wurtzite-derived orthorhombic ZnSnN₂ (Pna2₁), (320) facet by r2SCAN+rVV10 (remark: may be polar) => surface energy 1.91 J/m2
TiCoBi (F4̄3m), (100) facet, spin polarization neglected by DFT-PBEsol => surface energy 1.71 J/m2
NbSi (Pnma), (211) surface by DFT-r2SCAN => surface energy 1.59 J/m2
C₆H₁₄N₄ (C2/c), (201̄) facet by r2SCAN+rVV10 => surface energy 0.14 J/m2
Ga₂Se₅ (C2/m), (101̄) facet by r2SCAN+rVV10 => surface energy 0.17 J/m2
monoclinic LiYO₂ (P2₁/c), (121) facet by DFT-r2SCAN => surface energy 0.99 J/m2
Ti₈O₁₃ (C2/m), (010) facet by DFT-r2SCAN => surface energy 1.09 J/m2
SiTe₂ (Ibam), (310) facet by r2SCAN+rVV10 => surface energy 0.16 J/m2
Zr3TiO (Pm-3m), (310) surface by DFT-r2SCAN => surface energy 1.88 J/m2
CsCl-type CaO, (211) facet by DFT-r2SCAN (remark: perhaps lowered by a distortion) => surface energy 0.57 J/m2; vs expt.: CaO (Fm-3m): mean surface energy = 1.31 J/m² (296 K, total surface energy, heat of solution)
Mg₃Rh₃Bi (R3̄m), (101̄1) facet by DFT-r2SCAN => surface energy 1.12 J/m2
HfTi₅N₅ (C2/m), (101) facet by DFT-r2SCAN => surface energy 1.71 J/m2
LiIr₂Si (Fm3̄m), (210) facet by DFT-r2SCAN => surface energy 2.37 J/m2
Rb₃AsS₃ (P2₁3), (110) facet by DFT-r2SCAN => surface energy 0.23 J/m2
Co₂Ga₃ (P3̄m1), (101̄0) facet by DFT-r2SCAN => surface energy 1.43 J/m2
Zr3Ti2Si3 (P63/mcm), (11-20) surface by DFT-r2SCAN => surface energy 2.36 J/m2
Cu2SiSe3 (Cc), (13-3) surface by DFT-r2SCAN (remark: may be polar) => surface energy 0.36 J/m2
monoclinic Cu₂SiS₃ (Cc), (110) facet by DFT-r2SCAN => surface energy 0.42 J/m2
SmCuP₂ (I4/mmm), (103) facet by DFT-r2SCAN => surface energy 1.05 J/m2
Ni₂Nb₈O₁₅ (C2/c), (113) facet by DFT-r2SCAN => surface energy 1.24 J/m2
rocksalt GeTe, (111) facet by r2SCAN+rVV10 => surface energy 0.40 J/m2
P2O3F4 (Cmcm), (201) surface by r2SCAN+rVV10 => surface energy 0.12 J/m2
RbPb2F5 (Immm), (110) surface by r2SCAN+rVV10 => surface energy 0.31 J/m2
Hf₃Co₄Ge₂Si₂ (Immm), (001) facet by DFT-r2SCAN => surface energy 1.93 J/m2